* Si2GeSn (#25), neutral vacant silicon site (next to 2 Si and 2 Sn), under +2% of biaxial strain in the (001) plane ({001} on the underlying tetragonal axes), 32-atom cell, from the pure elements: revTPSS (remark: doubtful: it includes the strain energy of another functional's geometry) defect formation enthalpy ΔHf 1.83 eV
* ceria (#141), neutral fluorine interstitial, 30-atom cell, Ce-rich: DFT (LDA) defect formation enthalpy ΔHf -1.21 eV
* Ga2In4P3As3 (#8), neutral phosphorus-on-gallium antisite defect (next to 1 As and 3 P), 36-atom cell, from the pure elements: r2SCAN+D4 (remark: doubtful: it includes the strain energy of another functional's geometry) defect formation enthalpy ΔHf 2.61 eV
* AlInN2 (#8), neutral hydrogen interstitial, under +1% of biaxial strain in the (10-10) plane (on the ordered crystal's own axes), 32-atom cell, from the pure elements: PBE+rVV10L (remark: doubtful: it includes the strain energy of another functional's geometry) defect formation enthalpy ΔHf 1.43 eV
* Mo4S3Se4Te (Pm), neutral Mo vacancy (next to 3 S, 2 Se and 1 Te), 24-atom cell, from the pure elements: DFT (LDA) (remark: doubtful: it includes the strain energy of another functional's geometry) defect formation enthalpy ΔHf 4.69 eV
* Al2GaScN4 (#8), neutral scandium self-interstitial, 32-atom cell, from the pure elements: SCAN (remark: doubtful: it includes the strain energy of another functional's geometry) defect formation enthalpy ΔHf 4.29 eV
* GeSi2N4 (#74), neutral vacant germanium site, 56-atom cell, from the pure elements: DFT (LDA) (remark: doubtful: it includes the strain energy of another functional's geometry) defect formation enthalpy ΔHf 7.67 eV
* NbTiZrN3 (#44), neutral zirconium-on-niobium antisite defect, 30-atom cell, from the pure elements: DFT-PBEsol defect formation enthalpy ΔHf -1.32 eV
* AlGaSb2 (#156), neutral antimony-on-gallium antisite defect, 36-atom cell, from the pure elements: DFT (LDA) (remark: doubtful: it includes the strain energy of another functional's geometry) defect formation enthalpy ΔHf 1.35 eV
* TiZrHfN3 (#44), neutral vacant nitrogen site (site 1 of 3), 30-atom cell, from the pure elements: DFT-PBEsol defect formation enthalpy ΔHf 3.15 eV
* NiVSi (#216), neutral vanadium self-interstitial, 24-atom cell, from the pure elements: MACE-MPA-0 (machine-learned potential) defect formation enthalpy ΔHf 0.16 eV
* AlIn3As4 (#160), neutral vacant indium site (site 3 of 3), 32-atom cell, from the pure elements: DFT-PBE defect formation enthalpy ΔHf 3.01 eV